Calculated properties

r2SCAN run on Ge₃Si₂C (space group P3m1), Ga incorporated on the Si sublattice (Ga_Si) (next to 4 Ge), 1 in every 8 substituted finished: electronic density of states near the Fermi level (within about 0.4 eV) = 0.124 states/eV per atom
PBE+D3(BJ) run on NaLiHg (space group P6̄m2), Cu incorporated on the Li sublattice (Cu_Li), 1 in every 12 substituted finished: electronic density of states near the Fermi level (within about 0.4 eV) = 0.457 states/eV per atom
r²SCAN+rVV10 run on TiMoS4 (space group Cm) finished: electronic density of states near the Fermi level (within about 0.4 eV) = 0.278 states/eV per atom
PBEsol run on gold, neutral C in an interstitial position (Cᵢ), 27-site supercell (remark: doubtful) finished: electronic density of states near the Fermi level (within about 0.4 eV) = 0.333 states/eV per atom
PBEsol run on Ti₂CN (space group R3̄m) finished: electronic density of states near the Fermi level (within about 0.4 eV) = 0.308 states/eV per atom
PBE run on Li6TaNb2O6 (space group P-31m) finished: electronic density of states near the Fermi level (within about 0.4 eV) = 0.183 states/eV per atom
PBEsol run on ScV2N2Br (space group P-6m2) finished: electronic density of states near the Fermi level (within about 0.4 eV) = 0.709 states/eV per atom
r2SCAN run on zirconium nitride (space group P6₃/mmc), neutral vacancy on the N sublattice (V_N), 36-site supercell finished: electronic density of states near the Fermi level (within about 0.4 eV) = 0.284 states/eV per atom
PBEsol run on EuB6 (space group Pm-3m), neutral B vacancy, 28-atom cell (remark: doubtful) finished: electronic density of states near the Fermi level (within about 0.4 eV) = 0.486 states/eV per atom, spin polarization near the Fermi level = 71.63 %
LDA run on Ti₆CN₅ (space group Cmmm) finished: electronic density of states near the Fermi level (within about 0.4 eV) = 0.378 states/eV per atom
r2SCAN run on Zr4WC5 (space group R-3m), neutral Zr interstitial, 30-atom cell finished: electronic density of states near the Fermi level (within about 0.4 eV) = 0.257 states/eV per atom
PBE run on NbMoCN (space group P3m1) finished: electronic density of states near the Fermi level (within about 0.4 eV) = 0.391 states/eV per atom